Simulation summary

Compound; Space group; Functional; Result
CoRh2; R-3m; r²SCAN; incompressibility 255 GPa
WMn3Al4Si4; P4/mmm; r²SCAN; heat of formation -0.3 eV/atom
triclinic Cs4NNaPbS3; P-1; r²SCAN; average volume per atom 40 A^3/atom
tetragonal CuLiTe; P4/nmm; r2SCAN+rVV10; heat of formation -0.5 eV/atom